First-principles data

Task: estimate the rev-vdW-DF2 result for 6-atom Ta cluster on clean Si(100), p(2×2) asymmetric-dimer reconstruction (lowest-energy isomer identified, without surface reaction) (remark: the same calculation in r2SCAN+rVV10 missed its lab check; an atom lies within the surface; a larger cell may hold a lower, longer shape; rests on an intact structure that is metastable against reacting with the surface; the flat form isn't level).
Answer: energy per atom above the bulk-metal reference 0.99 eV, per-atom atomisation energy of the adsorbed cluster into gas-phase atoms, leaving the clean slab 7.27 eV, ΔE of fission into supported clusters of size 4 and 2 1.93 eV and ΔE of fission into supported clusters of size 3 and 3 2.50 eV

Q: What does r2SCAN+rVV10 give for Al3 cluster on defective freestanding 1L-MoS₂, with 1 of every 16 top-face S atoms missing (lowest-energy isomer identified, without surface reaction) (remark: this method missed its lab check; a much lower form may have been missed; the flat form isn't level)?
A: The energy per atom above the bulk-metal reference is 0.76 eV and the per-atom atomisation energy of the adsorbed cluster into gas-phase atoms, leaving the clean slab is 2.98 eV.

Q: What does GGA-PBEsol give for a 2-atom Ru cluster on bare TiN(111), ending in Ti (lowest form found, unreacted with the surface) (remark: the same calculation in r2SCAN+rVV10 missed its lab check; includes a change of the slab's own moment; the slab's magnetism may be an artefact)?
A: The energy per atom above the bulk-metal reference is 0.39 eV and the per-atom atomisation energy of the adsorbed cluster into gas-phase atoms, leaving the clean slab is 7.38 eV.

Q: What does r2SCAN+rVV10 give for a cluster of 6 Ta atoms on the bare monoclinic HfO₂(1̄11) surface (lowest-energy isomer identified, without surface reaction) (remark: this method missed its lab check)?
A: The energy per atom above the bulk-metal reference is 2.24 eV, the per-atom atomisation energy of the adsorbed cluster into gas-phase atoms, leaving the clean slab is 6.06 eV and the ΔE of fission into supported clusters of size 3 and 3 is 2.98 eV.

Task: estimate the rev-vdW-DF2 result for the Ru_2 cluster on α-cristobalite SiO₂(101) (4.9 NH₂/nm²) (lowest-energy isomer identified, without surface reaction) (remark: the same calculation in r2SCAN+rVV10 missed its lab check; the surface is metastable, as it has a lower form).
Answer: energy per atom above the bulk-metal reference 4.18 eV and per-atom atomisation energy of the adsorbed cluster into gas-phase atoms, leaving the clean slab 2.98 eV